At the DFT (PBE) level, HfTi₂N₃ in R32 (remark: doubtful: it includes the strain energy of another functional's geometry) shows an energy relative to the composition-weighted average of TiN and HfN in their P6̄m2 forms of 9.081 meV per atom.